crystal, case, functional, remark, result
"free-standing α-Al2O3 in the corundum structure (R-3c, (01-12) slab, thickness = 8 cation layers)", "indexed with a = 4.8 Å, b = 4.8 Å, c = 13.0 Å, coverage of 3 H2O per 24 Å² on each surface", LDA on r²SCAN+rVV10 geometries, the same calculation in r2SCAN+rVV10 missed its lab check, "surface energy (mean of both faces, relative to the crystal and free H2O at 0 K) -1.3 J/m^2; reaction energy per H2O taken up by the bare film (negative if exothermic) -1.679 eV"
GaAs (space group F-43m) doped with 6.9×10²⁰ cm⁻³ Be occupying 3.12% of the Ga sublattice, "neutral dopants on a regular lattice, r2SCAN cell of the dopant-free crystal, SOC off", r2SCAN, not checked against measurements, "doped-to-undoped band velocity ratio at the Fermi surface, corrected for supercell band folding 0.99; Bloch spectral weight of the unfolded band at the Fermi level EF 99 %; Be band character at EF 0.7 %; projection of the pristine host band onto the atom the dopant replaces, at the Fermi surface 0.9 %"